Calculated properties

Crystal  System  Method  Remark  Result
wurtzite AlN with Ca on 12.5% of the cation sites and compensating vacancies on 4.17% of the N sites  stress-free, Al42Ca6N46 SQS supercell, one configuration  DFT-LDA  the same calculation in r2SCAN+rVV10 missed its lab check  optical permittivity perpendicular to c 5.07; optical permittivity along c 5.28
octafluorocyclobutane adsorbed on bare rutile TiO2(110)  coverage 0.87 × 10¹⁴ cm⁻², molecular state  HSE06-D3//r²SCAN+rVV10  not checked against measurements; depends on the slab's thickness  adsorption energy (negative if bound) -0.53 eV
Ga-Zn-O in the amorphous phase (Ga:Zn at. ratio 1:1)  O atom (of those within 4 Å) whose 1s level changes most at an O vacancy holding one H (charge +1)  HSE06 on r²SCAN geometries  such values missed their lab check; a learned potential made the glass; some sites include a lasting rearrangement of the glass  size of the quadrupole coupling C_Q of ¹⁷O (mean over 6 sites) 4.34 MHz; size of the quadrupole coupling C_Q of ¹⁷O (lowest of 6 sites) 2.69 MHz; size of the quadrupole coupling C_Q of ¹⁷O (highest of 6 sites) 5.92 MHz; scatter (1σ) of the size of the quadrupole coupling C_Q of ¹⁷O (over 6 sites) 1.32 MHz
Si(100)(2×1) with OH–Si–Si–H dimers all oriented the same way in the row, after Cl replaces 0.8 OH/nm²  recoil ejection of Cl from the surface, single recoil event of 4.953 eV, Cl knocked outward at 0° to the surface normal, starting 0.14 Å below the highest atom, 1 Cl-Si bond to the substrate, 1.18 nm² supercell at 0 K  r²SCAN molecular dynamics  -  magnetic moment within the Cl's atomic spheres (at 10.3 fs) 0.00 μB; magnetic moment within the Cl's atomic spheres (at 22.3 fs) 0.00 μB; magnetic moment within the Cl's atomic spheres (at 35.8 fs) 0.00 μB; magnetic moment within the Cl's atomic spheres (at 53.8 fs) 0.00 μB; magnetic moment within the Cl's atomic spheres (at 74.8 fs) 0.42 μB
amorphous Al2O3 with 7.2 OH/nm²  reaction [C6H4N3]* + MoO2Cl2 → Cl* + [C6H4N3]MoO2Cl at a full inhibitor layer of benzotriazole (bound by benzotriazole + OH* → C6H4N3* + H2O; 3.6 per nm²), surface cell area 1.11 nm², p = 10 Pa  transition-state theory on r²SCAN+rVV10  not checked against measurements; from a constrained structure, not a true saddle; one patch of a glass that a learned potential made; the slab has a lower form; the top may be a constrained point on the way into the layer; with estimated vibrations  log10 of the prefactor of the reaction from the adsorbed state in s⁻¹ (400 °C) 11.3; log10 of the rate constant of the reaction from the adsorbed state in s⁻¹ (400 °C) -3.4
exchange reaction MoBr4(g) + SiH2Cl2(g) → MoBr3Cl(g) + SiH2BrCl(g)  -  r²SCAN-D4//ωB97X-D3(BJ)  not checked against measurements  activation enthalpy at 298 K (from separated reactants, triplet path) 79.0 kJ/mol
amorphous In-Ga-Zn-O (In:Ga:Zn = 1:1:4)  In atom (with a share of the trapped electrons; neighbours O at 2.17, 2.17 and 2.43 Å; nearest metal Zn at 2.70 Å; 1.08 Å from the defect) at an O vacancy (charge 0; the missing O was bonded to 1 In, 1 Ga and 1 Zn; nearest metals In at 1.1 Å, Zn at 1.8 Å, Ga at 2.9 Å, Zn at 3.1 Å and Zn at 3.3 Å)  r2SCAN meta-GGA  not checked against measurements; a learned potential made the glass; with the core hole its sign may differ  initial-state In 1s binding-energy shift (relative to its element's mean in the defect-free film) 0.77 eV; initial-state In 1s binding-energy shift (relative to the same atom without the defect) 0.64 eV
reaction TaF5* + SiH3* → TaF4* + SiH3F* on the Si-terminated TaSi2(10-12) surface  -  harmonic transition-state theory on RPBE//rev-vdW-DF2  the saddle is only one stage's, and another may be higher; DFT didn't follow the whole path  log10 of the forward rate constant in s⁻¹ (200 °C, per site at unit coverages) 3.1; log10 of the forward rate constant in s⁻¹ (300 °C, per site at unit coverages) 4.6; log10 of the forward rate constant in s⁻¹ (400 °C, per site at unit coverages) 5.7; log10 of the backward rate constant in s⁻¹ (300 °C, per site at unit coverages) 3.4